DFT results

Task: estimate the G0W0 with spin-orbit coupling result for LiAl2Te3I (Pma2, No. 28).
Answer: calculated band-gap energy 2.98 eV

Q: What does DFT-HSE06 give for orthorhombic barium silicide?
A: The calculated band-gap energy is 1.28 eV.
Measurements on it find a band gap of 1.3 eV (orthorhombic, BaSi2 type, 300 K, indirect; one of two listed values).

Task: estimate the DD-RSH-CAM with spin-orbit coupling result for K2NaInSb2 (Cmce, No. 64).
Answer: calculated band-gap energy 1.36 eV

Q: What does r2SCAN+U give for Mn3(AsO4)2 (manganese orthoarsenate) (P21/c, No. 14)?
A: The calculated band-gap energy is 2.08 eV.